At the SevenNet-0 (machine-learned potential) level, V3Cu2 (I4/mmm) shows a volume of 13.0 Å³ per atom.
According to HISS, rock-salt zirconium mononitride (Fm-3m, cubic) (+2.25% shear, axes [001] and [110]) has a lowest optical phonon at the zone centre (negative if imaginary) of 518.9 cm⁻¹.
According to r2SCAN, RbY2InS4 (P-6m2, hexagonal) has a formation energy of -1.92 eV per atom.
According to PBEsol+D3(BJ), hexagonal Li3P (P63/mmc) has a formation energy of -0.75 eV per atom.